cubic Al (space group Fm-3m, No. 225), F_Al–F_Al pair (both F atoms off-center), 108-site supercell, 2.56 Å apart, on lattice sites 2.82 Å apart, sharing no host neighbours, one F beside 2 Al, one F beside 3 Al | PBEsol on rescaled r2SCAN geometries (remark: the same calculation in r2SCAN missed its lab check on indium's pairs in Cu and Ag; takes r2SCAN's k-mesh correction, which is too large for this functional; may include binding to the vacancy beside F; the interaction reaches far, so further shells and periodic images may matter) | binding energy Eb (positive values indicate an attractive interaction) 0.737 eV
one copper atom on a free-standing, defect-free hexagonal BN monolayer | r2SCAN+rVV10 (remark: this method missed its lab check) | binding strength at the deepest site, measured from the isolated atom (positive if bound) 0.58 eV | penetration transition-state energy vs. free atom 5.89 eV | ΔE at the most stable site vs. bulk Cu 3.56 eV | energy of the penetration transition state referenced to bulk Cu 10.02 eV
individual V atom on a free-standing 1H-WS₂ membrane with a single-atom W vacancy | HSE06+rVV10 on r2SCAN+rVV10 geometries (remark: the same calculation in r2SCAN+rVV10 missed its lab check) | binding strength at the deepest site, measured from the isolated atom (positive if bound) 11.63 eV | penetration transition-state energy vs. free atom -5.64 eV | most favourable site energy, adatom on the perfect sheet taken as zero -10.11 eV | energy relative to an adatom on the pristine sheet at the transition state for passing through -4.12 eV
Cu (space group Fm-3m), B-P pair (interstitial B and P on Cu's site), 108-site supercell, 3.40 Å apart, sharing 3 host neighbours, B beside 6 Cu | PBEsol on rescaled r2SCAN geometries (remark: not checked against measurements; the lone B has another site of nearly the same energy) | binding energy Eb (positive values indicate an attractive interaction) -0.106 eV
single Pd atom on freestanding 1T-TiS₂ monolayer with two S vacancies at nearest sites on opposite faces | rev-vdW-DF2 on r2SCAN+rVV10 geometries (remark: the same calculation in r2SCAN+rVV10 missed its lab check; includes a lasting relaxation of the sheet; the empty opening is metastable) | binding strength at the deepest site, measured from the isolated atom (positive if bound) 3.74 eV | penetration transition-state energy vs. free atom -3.20 eV | most favourable site energy, adatom on the perfect sheet taken as zero -0.34 eV | energy relative to an adatom on the pristine sheet at the transition state for passing through 0.21 eV
one sodium atom on free-standing monolayer 1H-WS₂ with a vacancy of one tungsten and three of its sulfur neighbours (cut from the upper face) | rev-vdW-DF2 on r2SCAN+rVV10 geometries (remark: the same calculation in r2SCAN+rVV10 missed its lab check) | binding strength at the deepest site, measured from the isolated atom (positive if bound) 2.19 eV | penetration transition-state energy vs. free atom -0.49 eV | most favourable site energy, adatom on the perfect sheet taken as zero -1.43 eV | energy relative to an adatom on the pristine sheet at the transition state for passing through 0.26 eV
one Y atom on free-standing pristine monolayer 1H-MoTe2 | HSE06+rVV10 on r2SCAN+rVV10 geometries (remark: the same calculation in r2SCAN+rVV10 missed its lab check) | binding strength at the deepest site, measured from the isolated atom (positive if bound) 3.94 eV | penetration transition-state energy vs. free atom -1.77 eV
one Pd atom on free-standing monolayer 1T-PtSe2 with one Pt vacancy | rev-vdW-DF2 on r2SCAN+rVV10 geometries (remark: the same calculation in r2SCAN+rVV10 missed its lab check; a much deeper state that heals the lattice may be missing) | binding strength at the deepest site, measured from the isolated atom (positive if bound) 4.32 eV | most favourable site energy, adatom on the perfect sheet taken as zero -1.89 eV
Mo/1T-PtS₂ monolayer with one upper-face S monovacancy (one Mo atom, no substrate) | r2SCAN+rVV10 (remark: this method missed its lab check; a lower state that displaces an atom of the sheet isn't counted) | binding strength at the deepest site, measured from the isolated atom (positive if bound) 4.09 eV | ΔE at the most stable site vs. bulk Mo 1.91 eV | most favourable site energy, adatom on the perfect sheet taken as zero -2.17 eV
one Pt atom on a free-standing pristine PtSe₂ monolayer with the octahedral 1T structure | RPBE on r2SCAN+rVV10 geometries (remark: the same calculation in r2SCAN+rVV10 missed its lab check; a lower state that displaces an atom of the sheet isn't counted) | binding strength at the deepest site, measured from the isolated atom (positive if bound) 2.58 eV
one Nb atom on free-standing 1L 1H-MoS₂ with a 21.8°-misoriented 5-7 tilt boundary with Mo-Mo bonds | r2SCAN+rVV10 (remark: this method missed its lab check) | binding strength at the deepest site, measured from the isolated atom (positive if bound) 6.51 eV | penetration transition-state energy vs. free atom -5.37 eV | ΔE at the most stable site vs. bulk Nb 0.25 eV | energy of the penetration transition state referenced to bulk Nb 1.39 eV | most favourable site energy, adatom on the perfect sheet taken as zero -3.85 eV | energy relative to an adatom on the pristine sheet at the transition state for passing through -2.71 eV
single Mn atom on freestanding pristine monolayer 1H-WS₂ | HSE06+rVV10 on r2SCAN+rVV10 geometries (remark: the same calculation in r2SCAN+rVV10 missed its lab check) | binding strength at the deepest site, measured from the isolated atom (positive if bound) 0.33 eV | penetration transition-state energy vs. free atom 3.03 eV